First-principles data

r2SCAN+rVV10 gives SnBi [I-4m2, No. 119] an enthalpy of formation of 0.09 eV atom⁻¹.
r2SCAN+rVV10 gives C8H16CuN8Ni [P-1] an abs(C_Q) for Ni of 17.3 MHz and a max. NQR freq. (Ni) of 8.66 MHz.
r2SCAN+rVV10 predicts that Y6SnSe4 [Cmcm, No. 63] has a n(Y 4d) per atom summed over filled states of 2.1, a barycentre of the filled part of the Y 4d band referenced to the Fermi energy of -2.87 eV, a n(Sn 5s) per atom summed over filled states of 1.3, a barycentre of the filled part of the Sn 5s band referenced to the Fermi energy of -7.61 eV, a n(Sn 5p) per atom summed over filled states of 3.2 and a barycentre of the filled part of the Sn 5p band referenced to the Fermi energy of -2.21 eV.
DFT (r2SCAN) predicts that Ti2RhAu [I4/mmm] has a magnitude of the Ti spin magnetic moment with spin-orbit coupling of 0.60 μ_B.